Computed values

At the GGA-PBEsol level, RbCaVI2Cl4 [C2] (spins alternating (001) planes) shows a net magnetic moment of 0.00 μB/atom. At the GGA-PBEsol level, MgV3N [Pm-3m] shows a bulk modulus of 191 GPa.